{"compound": "Ba4Au2AsP", "space_group": "P2/m", "method": "HSE06+SOC", "intrinsic thermopower along the most conductive direction at 600 K [μV K⁻¹]": -784, "intrinsic thermopower along the most conductive direction at 900 K [μV K⁻¹]": -552, "thermoelectric power of the undoped crystal along its second-best conducting axis at 600 K [μV K⁻¹]": -698, "thermoelectric power of the undoped crystal along its second-best conducting axis at 900 K [μV K⁻¹]": -529, "zero-doping Seebeck coefficient at 600 K in the third most conductive principal direction [μV K⁻¹]": -758, "zero-doping Seebeck coefficient at 900 K in the third most conductive principal direction [μV K⁻¹]": -505}
{"compound": "VRuAs", "space_group": "F-43m", "method": "r²SCAN+SOC", "remark": "The undoped crystal's own electrons and holes change the coefficient by 10 μV/K or more up to 10¹⁹ per cm³ at 600 K and up to 10²⁰ at 900 K, and the second set's often at heavier doping and lower temperature too. Those values, of which some even have their sign reversed, hang on the gap, and on giving electrons and holes the same relaxation time. r2SCAN usually makes a gap too narrow. HSE06 gives these bands a gap of 1.08 eV", "S_undoped(300 K) [μV K⁻¹]": -128, "S_undoped(600 K) [μV K⁻¹]": -47, "S_undoped(900 K) [μV K⁻¹]": -32}
{"compound": "CaBi3O6", "space_group": "R-3", "method": "r²SCAN+SOC", "remark": "The undoped crystal's own electrons and holes change the coefficient by 10 μV/K or more up to 10²¹ per cm³ at 300 K, up to 10²¹ at 600 K and up to 10²¹ at 900 K, and the second set's often at heavier doping and lower temperature too. Those values hang on the overlap, and on giving electrons and holes the same relaxation time. r2SCAN can close a real gap. HSE06 gives these bands no gap", "Seebeck tensor component Saa at room temperature without doping [μV K⁻¹]": 13, "Seebeck tensor component Saa at 600 K without doping [μV K⁻¹]": 25, "Seebeck tensor component Saa at 900 K without doping [μV K⁻¹]": 34, "thermoelectric power of the undoped crystal parallel to the c axis at room temperature [μV K⁻¹]": 10, "thermoelectric power of the undoped crystal parallel to the c axis at 600 K [μV K⁻¹]": 15, "thermoelectric power of the undoped crystal parallel to the c axis at 900 K [μV K⁻¹]": 18}
{"compound": "β-cadmium orthotellurate", "method": "r²SCAN+SOC", "remark": "The undoped crystal's own electrons and holes change the coefficient by 10 μV/K or more up to 10¹⁸ per cm³ at 900 K, and the second set's often at heavier doping and lower temperature too. Those values hang on the gap, and on giving electrons and holes the same relaxation time. r2SCAN usually makes a gap too narrow. HSE06 gives these bands a gap of 2.44 eV", "Seebeck tensor component Saa at 900 K without doping [μV K⁻¹]": -659, "thermoelectric power of the undoped crystal parallel to the c axis at 900 K [μV K⁻¹]": -676}